DFT results

WC run on Y₄Ag (#139), neutral interstitial Ag (Agᵢ), 25-atom cell finished: density of states within about 0.4 eV of the Fermi level = 1.371 states/eV per atom
DFT-r2SCAN run on TiCoNiAl (#216), Pd at the Co position (Pd(Co)), 1 in 8 (remark: doubtful: a missing or small moment may come from starting with too little spin, or none) finished: density of states within about 0.4 eV of the Fermi level = 0.833 states/eV per atom
SG4 run on Hf2Si (I4/mcm), W substituting for Si, 1 in 8 finished: density of states within about 0.4 eV of the Fermi level = 0.660 states/eV per atom
DFT-HSE06 run on Ti₃IrRhIn₃ (#174) finished: density of states within about 0.4 eV of the Fermi level = 0.297 states/eV per atom
r²SCAN+D3(BJ) run on ScAgZnAl (#216), Sn at the Al position (Sn(Al)), 1 in 8 finished: density of states within about 0.4 eV of the Fermi level = 0.318 states/eV per atom
DFT-PBEsol run on VNbW₂O₁₀ (#99), neutral vacancy on the O sublattice (v(O)) (next to 1 V), 28-atom cell (remark: doubtful: the moment doesn't fit the electron count, so bands are partly filled on this k-mesh) finished: density of states within about 0.4 eV of the Fermi level = 0.311 states/eV per atom, spin polarisation near the Fermi level = -1.28 %, net spin moment of the cell = 2.981 μB, largest spin moment on one atom = 1.310 μB
DFT-HSE06 run on ScFeSi (#129), Os at the Fe position (Os(Fe)), 1 in 8 finished: density of states within about 0.4 eV of the Fermi level = 0.455 states/eV per atom
DFT (LDA) run on Sc₃Ti₅N₈ (#166) finished: density of states within about 0.4 eV of the Fermi level = 0.355 states/eV per atom
DFT-HSE06 run on NiZnAs (#129), neutral interstitial Ni (Niᵢ), 24-atom cell finished: density of states within about 0.4 eV of the Fermi level = 0.302 states/eV per atom
DFT-r2SCAN run on HfFeB₄ (#65), N at the B position (N(B)) (site 2 of 3), 1 in 16 finished: density of states within about 0.4 eV of the Fermi level = 0.348 states/eV per atom
DFT-PBEsol run on La4InCl5 (P-1), neutral La vacancy (next to 4 Cl and 2 In), 30-atom cell finished: density of states within about 0.4 eV of the Fermi level = 0.531 states/eV per atom
MS2 run on GeSi₇C₇Sn (#8) finished: density of states within about 0.4 eV of the Fermi level = 0.074 states/eV per atom
r²SCAN+SOC run on Ti₅InBi₂ (#15) finished: density of states within about 0.4 eV of the Fermi level = 0.914 states/eV per atom
DFT-r2SCAN run on Be₁₇Ta₂ (#166), neutral vacancy on the Ta sublattice (V(Ta)), 38-atom cell finished: density of states within about 0.4 eV of the Fermi level = 0.170 states/eV per atom
DFT-PBEsol run on modified-fluorite ruthenia, Se at the Ru position (Se(Ru)), 1 in 8 finished: density of states within about 0.4 eV of the Fermi level = 0.539 states/eV per atom
PBEsol+SOC run on GdPd2Si3 (P6/mmm) finished: density of states within about 0.4 eV of the Fermi level = 0.610 states/eV per atom, largest spin moment on one atom = 6.677 μB, largest orbital moment on one atom, in size = 0.128 μB